Calculated properties

Calculations on trigonal Nb<sub>3</sub>V<sub>8</sub>W (#156) with r2SCAN yield a stiffness matrix element C<sub>11</sub> of 310 GPa, a stiffness matrix element C<sub>12</sub> of 156 GPa, a stiffness matrix element C<sub>13</sub> of 164 GPa, a stiffness matrix element C<sub>33</sub> of 286 GPa, a stiffness matrix element C<sub>44</sub> of 57.8 GPa and a stiffness matrix element C<sub>14</sub> of -1.4 GPa.